Q: What does harmonic transition-state theory on optB88-vdW//rev-vdW-DF2 give for the NH3* + I* -> NH2* + HI* step on the Al-terminated Al3Ti(110) slab (remark: the same calculation in rev-vdW-DF2 missed its lab check on barriers)?
A: The lg(k_rev/s⁻¹) at 300 °C, site-normalised, unit coverages is 8.8.

Task: estimate the RPBE ΔSCF on r2SCAN+rVV10 geometries result for a surface Ru atom (bonded to 9 Ru, and to O of the adsorbate; 1.1 Å below the adsorbate-free surface's top heavy atom) beside intact adsorbed MoOCl4 on Ru(0001), with a quarter layer of O in hcp hollows (2×2) (coverage 0.99 per nm²) (remark: its lab check passed, but had no case like this; at best metastable, as a reacted form is lower).
Answer: binding energy E_b of the ruthenium 3d5/2 level with respect to the Fermi energy after calibration to one experimental line 279.69 eV and Ru 3d5/2 binding energy shift relative to the substrate peak -0.30 eV

Task: estimate the HSE06+rVV10 on r2SCAN+rVV10 geometries result for a single Co atom on freestanding graphene with a double vacancy (remark: the same calculation in r2SCAN+rVV10 missed its lab check).
Answer: −ΔE_ads at the most stable site, relative to the free atom 5.44 eV, transition-state energy for penetration relative to the free atom -5.24 eV, energy of the lowest-energy site referenced to the adatom on the pristine sheet -5.17 eV and energy relative to an adatom on the pristine sheet at the transition state for passing through -4.97 eV

Q: What does r2SCAN meta-GGA give for interstitial hydrogen close to the interface of nitridated SiO2 on the polar faces of 4H-SiC (4.9 Å into the 4H-SiC from interface 1, the Si face, (0001), of 4H-SiC against nitrided SiO2, bonded to 1 C + 1 Si at charge +1, bonded to 4 Si at charge -1, Fermi level at the VBM of 4H-SiC, against H2 molecules) (remark: one site in one model; its depth differs with its charge; not checked against measurements)?
A: The formation energy (q = -1) is 3.79 eV.

Task: estimate the binary-encounter-Bethe (BEB) theory on Hartree-Fock orbitals with an ωB97M-V threshold result for gaseous AcOEt (name: ethyl acetate) (remark: not checked against measurements).
Answer: Maxwellian-averaged ionization rate coefficient at an electron temperature of 2 eV 1.2e-16 m³/s, Maxwellian-averaged ionization rate coefficient at an electron temperature of 3 eV 1.2e-15 m³/s, Maxwellian-averaged ionization rate coefficient at an electron temperature of 5 eV 1e-14 m³/s and Maxwellian-averaged ionization rate coefficient at an electron temperature of 10 eV 6.6e-14 m³/s

Q: What does r2SCAN ΔSCF give for the metal atom (of those within 4 Å) whose 1s level changes most at an O vacancy (charge +2) in amorphous Ga-Zn oxide (Ga:Zn = 1:1) (remark: not checked against measurements; a learned potential made the glass; some sites include a lasting rearrangement of the glass)?
A: The 1σ spread of the Zn 2p core-level binding-energy shift over 6 sites where that atom is Zn is 0.46 eV.

Q: What does ωB97X-D3(BJ) give for gaseous SnMe3(OAc) (name: (acetato)trimethyltin)?
A: The center-to-ligand d_min(Sn–C) is 2.116 Å, the longest Sn–C distance from the central atom to a ligand is 2.127 Å, the center-to-ligand d_min(Sn–O) is 2.059 Å, the longest Sn–O distance from the central atom to a ligand is 2.781 Å, the smallest angle between two Sn–C bonds at the same Sn atom is 112 deg and the θ_max(C–Sn–C) is 118 deg.

Task: estimate the scalar-relativistic r2SCAN result for the isolated neutral Na–Cu diatomic system (lowest electronic state found).
Answer: ε_HOMO(R = 1 Å) -3.46 eV, ε_HOMO(R = 1.1 Å) -3.56 eV, ε_HOMO(R = 1.2 Å) -3.71 eV, ε_HOMO(R = 1.3 Å) -3.86 eV, ε_HOMO(R = 1.4 Å) -4.01 eV and ε_HOMO(R = 1.5 Å) -4.15 eV

Q: What does r2SCAN meta-GGA give for purple plague (AuAl2) in Fm-3m (remark: not checked against measurements)?
A: The S_F,open/S_F,total is 90 % and the fraction of the total Fermi surface area in closed hole pockets is 10 %.

Task: estimate the TASK on r2SCAN geometries result for InGaZnO4:Ti (R3m) at a doping concentration of 7.7×10²⁰ cm⁻³ (6.25% of In replaced) (crystal with Ga and Zn in separate layers, periodic array of neutral dopants, at the undoped r2SCAN lattice, no spin-orbit coupling) (remark: the same calculation in HSE06 missed its lab check; dopant states pin the Fermi level, so the carrier count is an estimate).
Answer: calculated dopant-induced band-gap change ΔE_g between host-derived band edges 0.000 eV

Task: estimate the r2SCAN-D4//ωB97X-D3(BJ) result for the gas-phase dissociative ionization e⁻ + SiMeBr → SiBr + CH3⁺ + 2 e⁻ (remark: not checked against measurements).
Answer: thermochemical threshold E_th(0 K) 13.00 eV

Task: estimate the r2SCAN ΔSCF on HSE06 geometries result for an O atom (bonded to 1 Si at 1.61 Å and 1 Al at 1.74 Å with an angle of 168°; 3.3 Å from the defect's centre; 1.2 Å into the amorphous Al2O3 from the interface) at a Si dangling bond (backed by three Si) (charge 0; spin moment 1 μB; 0.6 Å into the Si from the interface) in a stack of Al2O3/Si(001) (remark: atoms' shifts narrowly missed their lab check; one small model of the interface; the mean of any spin-split line).
Answer: O 1s BE shift vs. the same atom without the defect -0.03 eV

Task: estimate the ωB97M-V/SMD//B3LYP-D4 with 12 explicit outer waters and a learned potential's vibrations result for the aqueous conversion of [Ca(HO2)(OH)(H2O)5] (capped octahedral, singlet, ligand bound by 1 OH, protonated at coordinated O) to [Ca(HO2)(OH)(H2O)5] (capped octahedral, singlet, ligand bound by 1 O, protonated at O) (ligand, in any protonation state: peroxide) (remark: not checked against measurements; unsure by about 10 kJ/mol).
Answer: standard ΔG at 25 °C 19.0 kJ/mol

Q: What does DFT (PBEsol) give for Sn at the Cu(111)/TaN(0001) coincidence interface with Ta-terminated WC-type TaN (one solute atom per 0.66 nm², matched at 4:3 surface cells, rotated by 30°, TaN strained by -0.6% and -0.6%) (remark: the same calculation in r2SCAN missed its lab check; an idealized interface, with no sites tried inside the TaN; the conductor would break within itself first)?
A: The Rice-Wang change in work of separation per solute atom, solute on the Cu fracture surface (negative if embrittling) is -1.37 eV.

Task: estimate the B2GP-PLYP-D3(BJ)//ωB97X-D3(BJ) result for the gas-phase dissociative electron attachment e⁻ + NbCl5(NH3) → NbCl5⁻ + NH3 (remark: not checked against measurements).
Answer: thermochemical threshold E_th(0 K) -1.97 eV

Q: What does LAK on r2SCAN geometries give for an O atom (bonded to 1 In, 1 Ga and 1 Zn; 2.49 Å from the defect) at an O vacancy holding one H (charge +1; as H on metal; the missing O was bonded to 2 In, 1 Ga and 1 Zn; nearest metals Zn at 2.1 Å, Ga at 2.2 Å, In at 2.6 Å, In at 2.7 Å and Ga at 3.3 Å) in a-InGaZnO4 (low density, 4.75 g/cc) (remark: such values missed their lab check; a learned potential made the glass; the sign means little, as η is near 1)?
A: The nuclear quadrupole coupling constant C_Q of ¹⁷O is -4.33 MHz.

Q: What does r2SCAN+rVV10 give for a freestanding (110)-oriented tetragonal Hf0.5Zr0.5O2 (P42/nmc) thin film with a thickness of 8 cation layers (indexed on a 3.6 × 3.6 × 5.2 Å cell, Hf and Zr in alternate planes, bare) (remark: not checked against measurements; it may have no barrier to the lower form; only metastable)?
A: The average bond length in cation layer 1 from the surface (averaged over both surfaces) is 2.063 Å, the average bond length in cation layer 2 from the surface (averaged over both surfaces) is 2.127 Å, the average bond length in cation layer 3 from the surface (averaged over both surfaces) is 2.142 Å and the average bond length in cation layer 4 from the surface (averaged over both surfaces) is 2.144 Å.

Task: estimate the HSE06 hybrid DFT result for a copper interstitial defect in monoclinic hafnium(IV) oxide in P2_1/c, no. 14 (net spin 1 μB at charge +2 and 0 μB at charge +1) (remark: such energies were too low in their lab check).
Answer: vertical optical emission energy, conduction band to defect, charge +2 before capture 1.81 eV and E_abs for electron photoemission to the conduction band from q = +1 (vertical) 5.19 eV

Task: estimate the LDA on r2SCAN+rVV10 geometries result for a shorted capacitor of polar (Pca21) Hf0.5Zr0.5O2 (001) between VN(110) electrodes (8 cation planes thick, ordered alloy, rock-salt VN strained to fit the film, single domain, polarization counted from cubic fluorite) (remark: not checked against measurements; the electrode is strained by up to 6.4%; an electrode reconstructed; an interface reacted).
Answer: out-of-plane electric field in the film (negative when opposite to the polarization) -1.6 MV/cm

Task: estimate the ωB97M-V/SMD//B3LYP-D4 result for the cleavage of the Ge–Si bond by aqueous HF2⁻ in the GeH(SiH3)F-SiH3 cluster model of SiGe (3 further explicit waters, etchant at 1 mol/L, associative path) (remark: this method missed its lab check; no saddle was found, so a constrained structure stands in for it).
Answer: Gibbs energy of the Ge–Si cleavage transition state (TS2) at 25 °C measured from the reactants at infinite separation 142.9 kJ/mol

Q: What does r2SCAN+rVV10//rev-vdW-DF2 give for *BHBr → *BBr + *H over Mo(110) (remark: the same calculation in rev-vdW-DF2 missed its lab check)?
A: The energy barrier for the surface reaction from the adsorbed initial state is 0.33 eV.

Q: What does ωB97M-V//ωB97X-D3(BJ) give for the gas-phase dissociative ionization e⁻ + Hf(OtBu)4 → Hf(OtBu)3 + OtBu⁺ (rearranged) + 2 e⁻ (remark: not checked against measurements)?
A: The thermochemical threshold E_th(0 K) is 11.12 eV.

Q: What does HSE06 on r2SCAN geometries give for an O atom (bonded to 3 In at 2.07 to 2.16 Å) in amorphous multicomponent oxide with In, Ga and Zn cations in a mole ratio of 4:2:3 (defect-free, quenched sample 6) (remark: such values missed their lab check; a learned potential made the glass)?
A: The nuclear quadrupole coupling constant C_Q of ¹⁷O is 5.30 MHz.

Task: estimate the HISS result for a near-interface Ga dangling bond with three As back-bonds at HfO2/GaAs(110) (1.0 Å into the GaAs from interface 2, the lower (110) face of GaAs against HfO2, total charge +1, reaction: Ga-H + H on an anion → bare Ga + H2) (remark: one path at one site in one model; not checked against measurements).
Answer: reverse barrier 0.55 eV

Q: What does PBE0-D3(BJ)//ωB97X-D3(BJ) give for the gas-phase dissociative ionization e⁻ + SiH2(CF3) → SiH(CF3) + H⁺ + 2 e⁻ (remark: not checked against measurements)?
A: The thermochemical threshold E_th(0 K) is 16.56 eV.

Q: What does HSE06 on r2SCAN+rVV10 geometries give for monoclinic (P21/c) ZrO2 with Be on 3.12% of the cation sites and compensating vacancies on 1.56% of the O sites (clamped to the polar phase's (111) plane at 0% biaxial strain, in its own lowest orientation, one quasi-random Zr31BeO63 cell) (remark: not checked against measurements; the monoclinic phase is strongly distorted)?
A: The calculated band gap E_g (counting any defect levels) is 5.43 eV.

Q: What does PBEsol ΔSCF on r2SCAN+rVV10 geometries give for a C atom (in C2H6N; bonded to 3 H and N; one of 2 alike) of the adsorbed product of the step Ge-H* + SiMe3(NMe2) → Ge-NMe2* + SiHMe3 on Ge(100)-(2×1) with two H atoms per dimer, one at each end (coverage 0.78 per nm²) (remark: the product may have lower forms)?
A: The carbon 1s ionisation energy referred to the adsorbate-free surface's vacuum level after calibration against a single measured line is 289.90 eV.

Q: What does r2SCAN meta-GGA give for Mg-Ti co-doped wurtzite GaN with 8.33% Mg and 8.33% Ti on the cation sites ((0001) film at +2% biaxial strain, one quasi-random Ga40Mg4Ti4N48 cell) (remark: not checked against measurements)?
A: The stiffened longitudinal acoustic velocity along c is 7.57 km s⁻¹.

Task: estimate the PBEsol (partly with r2SCAN force constants) + T-matrix and Boltzmann transport result for interstitial Fe in zinc-blende GaAs in F-43m (charge +1, 3 unpaired electrons, no free-carrier scattering, 1e20 defects/cm³) (remark: the same calculation in r2SCAN missed its lab check on dopants that give free carriers; the defect's scattering is probably a little low; leaves out scattering by the defect's spin or reorientation; rough, as an atom is too loosely held to be harmonic; sensitive to a small gap between the defect's levels).
Answer: average inverse phonon lifetime due to defects at 0.5 THz 0.94 ns⁻¹, average inverse phonon lifetime due to defects at 1 THz 20 ns⁻¹, average inverse phonon lifetime due to defects at 1.5 THz 56 ns⁻¹, average inverse phonon lifetime due to defects at 2 THz 49 ns⁻¹, average inverse phonon lifetime due to defects at 3 THz 61 ns⁻¹ and average inverse phonon lifetime due to defects at 4 THz 24 ns⁻¹

Q: What does transition-state theory on r2SCAN-D4//PBE0-D3(BJ) give for the gas-phase reaction SiHMe(OEt)2 + NH3 → SiMe(NH2)(OEt)2 + H2 (remark: not checked against measurements; the barrier from the reactants' complex may be much higher)?
A: The base-10 logarithm of the per-molecule reaction rate in s⁻¹ at 200 °C and p(co-reactant) = 100 Pa is -13.0, the base-10 logarithm of the per-molecule reaction rate in s⁻¹ at 300 °C and p(co-reactant) = 100 Pa is -10.4 and the base-10 logarithm of the per-molecule reaction rate in s⁻¹ at 400 °C and p(co-reactant) = 100 Pa is -8.6.

Q: What does r2SCAN ΔSCF on r2SCAN+rVV10 geometries give for a surface Co atom (bonded to 9 Co, and to Mo of the adsorbate; 0.2 Å below the adsorbate-free surface's top heavy atom) beside the adsorbed product of the step MoF6 → MoF5* + F* on bare Co(0001) (coverage 1.19 per nm²) (remark: its lab check passed, but had no case like this; the product may have lower forms; about the mean of a spin-split line)?
A: The Co 2p3/2 binding energy shift relative to the substrate peak is -0.08 eV, the initial-state part of BE(Co 2p3/2) − BE(substrate Co 2p3/2) is 0.06 eV and the Co 2p3/2 core-level shift from the substrate line (final-state part only) is -0.14 eV.

Q: What does r2SCAN meta-GGA give for a free-standing 0.63 nm diameter [111] nanowire of TiN in Fm-3m (24 atoms per repeat, as Ti12N12, 300 K, current along the wire) (remark: not checked against measurements; magnetic here, unlike the bulk, perhaps spuriously)?
A: The ballistic conductance at -0.2 eV relative to the Fermi level is 2.00 G₀, the ballistic conductance at -0.1 eV relative to the Fermi level is 2.21 G₀, the ballistic conductance at +0.1 eV relative to the Fermi level is 2.42 G₀ and the ballistic conductance at +0.2 eV relative to the Fermi level is 1.63 G₀.